PBEsol predicts that AgSnY₂ in P4/mmm, tetragonal has an elastic Debye temperature of 219.2 K.

r2SCAN predicts that GeNi₃Si₂Ti₃ in P6̄2m, hexagonal (remark: doubtful) has a resistivity from phonons at 300 K (in the basal plane) of 173.1 μΩ cm, a resistivity from phonons at 300 K (along c) of 76.32 μΩ cm, an electron-phonon coupling constant λ of 0.347 and an electrons' mean free path at 300 K of 2.384 nm.

rVV10 predicts that Zr3Se5Te in P3m1 (remark: without LO-TO splitting) has a highest zone-center phonon frequency of 242 cm⁻¹.

PBEsol predicts that Cd₂SiTe₄ in I4̄2m, tetragonal has a formation energy of -0.22 eV per atom.

SevenNet-0 (machine-learned potential) predicts that Nb₂S₆Sr in C2/m, monoclinic (remark: without LO-TO splitting) has a highest zone-center phonon frequency of 463 cm⁻¹.

SCAN+rVV10 gives MgSe in R3m (+2% uniaxial strain along [1-100]) an energy relative to the unstrained cell of 1.527 meV/atom and a uniaxial stress, positive in tension of 1.000 GPa.

PBEsol gives Al₃Ir₂Pd in P4/mmm, tetragonal a resistivity at 300 K of 6.7 μΩ cm.

r2SCAN+SOC predicts that Au₄InSn₃ in Pmm2, orthorhombic has a volume of 22.4 Å³ per atom.